Formula & Symmetry & Theory & Remark & Formation energy from the elements [eV per atom] \\
\hline
In2SSe2 & Cc & PET-OMAD-S (machine-learned potential) & - & -0.50 \\
HfReSn2S8 & C2/m & GGA-PBEsol & - & -0.65 \\
ordered In0.8Ga0.2As & Imm2 & optB88-vdW & doubtful: it includes the strain energy of another functional's geometry & -0.25 \\
MgPd2 & Fd-3m & MACE-MPA-0 (machine-learned potential) & - & -0.40 \\